## LaScPd2Ga2 (space group P-3m1)
MACE-MPA-0 (machine-learned potential) results
lowest Γ-point phonon frequency excluding acoustic modes (imaginary reported as negative): 60.71 cm⁻¹

## Sr2SiO4 (distrontium silicate) (space group I4/mmm)
HISS results
lowest Γ-point phonon frequency excluding acoustic modes (imaginary reported as negative): 152.7 cm⁻¹